Calculated properties

Q: What does r2SCAN+rVV10 give for a BeO(10-10)/orthorhombic CsPbBr3(010) junction?
A: The work of separation W_sep is 0.608 J/m2, the smallest cross-interface atomic separation is 2.46 angstrom and the interfacial dipole is -0.605 eV.

Q: What does r2SCAN+rVV10 give for a ZrSe2(0001)/Ca2SnO4(010) junction?
A: The work of separation W_sep is 0.492 J/m2, the smallest cross-interface atomic separation is 2.76 angstrom and the interfacial dipole is 1.25 eV.

Q: What does r2SCAN+rVV10 give for a BaF2(110)/tetragonal GeO2(110) junction?
A: The work of separation W_sep is 0.831 J/m2, the smallest cross-interface atomic separation is 1.80 angstrom and the interfacial dipole is -2.42 eV.

Q: What does r2SCAN+rVV10 give for a SrF2(111)/Ag2O3(110) junction?
A: The work of separation W_sep is 0.623 J/m2, the smallest cross-interface atomic separation is 2.08 angstrom and the interfacial dipole is -0.748 eV.